At the r2SCAN+rVV10 level, As2Te2S in #166 (remark: without LO-TO splitting) shows a highest phonon wavenumber at q = 0 (without LO–TO splitting) of 232 cm⁻¹.
At the r2SCAN+rVV10 level, Cs3AuTe2 in #167 (remark: without LO-TO splitting) shows a highest phonon wavenumber at q = 0 (without LO–TO splitting) of 192 cm⁻¹.
According to DFT (r2SCAN), LaNi2As2 in P4/nmm (remark: without LO-TO splitting) has a highest phonon wavenumber at q = 0 (without LO–TO splitting) of 247 cm⁻¹.
According to r2SCAN+U, K2MnU3O11 in #167 (remark: without LO-TO splitting) has a highest phonon wavenumber at q = 0 (without LO–TO splitting) of 815 cm⁻¹.
According to r2SCAN+U, Ba4Mn3O7(BO3) in #38 (remark: without LO-TO splitting) has a highest phonon wavenumber at q = 0 (without LO–TO splitting) of 1290 cm⁻¹.
At the r2SCAN+rVV10 level, Lu2MnSe4 in Fd-3m (remark: without LO-TO splitting) shows a highest phonon wavenumber at q = 0 (without LO–TO splitting) of 214 cm⁻¹.
According to DFT (r2SCAN), Ba2ZnReO6 in Fm-3m (remark: has imaginary modes; without LO-TO splitting) has a highest phonon wavenumber at q = 0 (without LO–TO splitting) of 790 cm⁻¹.
According to DFT (r2SCAN), Cu(NO3)2 in Pmn21 (remark: without LO-TO splitting) has a highest phonon wavenumber at q = 0 (without LO–TO splitting) of 1528 cm⁻¹.
According to r2SCAN+rVV10, Ca3MgTe4 in #123 (remark: without LO-TO splitting) has a highest phonon wavenumber at q = 0 (without LO–TO splitting) of 197 cm⁻¹.
At the DFT (r2SCAN) level, Ag5Cl2F3 in C2/m (remark: has imaginary modes; without LO-TO splitting) shows a highest phonon wavenumber at q = 0 (without LO–TO splitting) of 265 cm⁻¹.
According to PBEsol+U, SrIrO4 in #15 (remark: without LO-TO splitting) has a highest phonon wavenumber at q = 0 (without LO–TO splitting) of 755 cm⁻¹.
According to DFT (r2SCAN), blödite-type Na2Cd(SO4)2·4H2O (remark: without LO-TO splitting) has a highest phonon wavenumber at q = 0 (without LO–TO splitting) of 3514 cm⁻¹.
At the r2SCAN+rVV10 level, W2MoTe6 in P-6m2 (remark: without LO-TO splitting) shows a highest phonon wavenumber at q = 0 (without LO–TO splitting) of 292 cm⁻¹.
According to DFT (r2SCAN), Ta10Ga6N in #162 (remark: without LO-TO splitting) has a highest phonon wavenumber at q = 0 (without LO–TO splitting) of 484 cm⁻¹.
At the DFT (r2SCAN) level, GdFe4B in P6/mmm (remark: without LO-TO splitting) shows a highest phonon wavenumber at q = 0 (without LO–TO splitting) of 604 cm⁻¹.
According to DFT (r2SCAN), CaIn2SnO6 in #146 (remark: without LO-TO splitting) has a highest phonon wavenumber at q = 0 (without LO–TO splitting) of 617 cm⁻¹.